With PBE+D4, we obtain for a (100) film of Ca3Hg2 (about 8 Å thick, with Tl for the outermost Hg) a DOS near EF (about ±0.2 eV) of 1.018 states/eV per atom.
With PBEsol, we obtain for the (11-20) surface of NbP (space group P-6m2) (8.2 Å film) a DOS near EF (about ±0.2 eV) of 0.510 states/eV per atom.
With PBEsol, we obtain for distrontium cuprate (space group Immm) a DOS near EF (about ±0.2 eV) of 0.123 states/eV per atom.
With r2SCAN+SOC, we obtain for the rock salt zirconium mononitride (0 0 1) surface (18.2 Å film) a DOS near EF (about ±0.2 eV) of 0.311 states/eV per atom.
With optB88-vdW, we obtain for the TaNbAsP (1 0 0) surface (space group Imm2) (5.0 Å film) a DOS near EF (about ±0.2 eV) of 0.717 states/eV per atom.
With PBE, we obtain for the titanium monosilicide (0 1 0) surface (space group Cmmm) (6.1 Å film) a DOS near EF (about ±0.2 eV) of 0.702 states/eV per atom.
With PBEsol, we obtain for TiWGe₂Si₂ (space group C2) a DOS near EF (about ±0.2 eV) of 0.417 states/eV per atom.
Calculations on the WRh₃ (0001) surface (space group P6₃/mmc) (4.3 Å film) with LDA yield a DOS near EF (about ±0.2 eV) of 1.333 states/eV per atom.
With PBE, we obtain for the (010) surface of W2Si3Ge (space group Amm2) (6.9 Å film) (remark: doubtful) a DOS near EF (about ±0.2 eV) of 0.647 states/eV per atom.
With PBEsol, we obtain for MnP-type palladium monosilicide (space group Pnma) a DOS near EF (about ±0.2 eV) of 0.277 states/eV per atom.
Calculations on RbLi4La (space group P6/mmm) with PW91 yield a DOS near EF (about ±0.2 eV) of 0.875 states/eV per atom.
With LDA, we obtain for Nb (space group Im-3m) a DOS near EF (about ±0.2 eV) of 1.454 states/eV per atom and an average band velocity magnitude at EF of 5.821 10⁵ m/s.